rev-vdW-DF2 run on CH/Ir(111), 1.03 nm² cell finished: eΦ at an adsorbate coverage of 1.0 per nm² = 5.52 eV, average QTAIM (Bader) charge per adsorbate at 1.0 nm⁻² = -0.31 e, eΦ at an adsorbate coverage of 3.9 per nm² = 4.89 eV, average QTAIM (Bader) charge per adsorbate at 3.9 nm⁻² = -0.31 e, eΦ at an adsorbate coverage of 5.8 per nm² = 4.53 eV, average QTAIM (Bader) charge per adsorbate at 5.8 nm⁻² = -0.30 e
scalar-relativistic Hartree-Fock run on two-atom system of uncharged Be and Ta in free space, lowest electronic state found, relative to the separate atoms (remark: not checked against measurements) finished: pair interaction energy at an interatomic distance of 0.45 Å = 644.6 eV, pair interaction energy at an interatomic distance of 0.5 Å = 471.1 eV, pair interaction energy at an interatomic distance of 0.6 Å = 267.5 eV
DD-PBE0 run on nitrogen substituting for oxygen in amorphous InGaZnO₄ generated with a cooling rate of 3 K/ps, mean over sites (remark: a learned potential made the glass; not checked against measurements, and a related check on crystals missed) finished: trap depth Ec − Et (+/−) = 1.35 eV, trap level Et − Ev (+/−) = 2.19 eV
r2SCAN run on N occupying the oxygen site in amorphous 1:1:2 In-Ga-Zn oxide, at an O site originally bonded to Ga at 1.92 Å, Zn at 1.94 Å, Zn at 2.03 Å, In at 2.20 Å (remark: a learned potential made the glass; not checked against measurements, and a related check on crystals missed; one site in one model) finished: ΔE_rxn of O vacancy filling (½N₂ reference, charge 0 → -1, EF = EC, negative when favored) = 0.19 eV, ΔE_rxn of O vacancy filling (½N₂ reference, charge +2 → -1, EF = EC, negative when favored) = 0.61 eV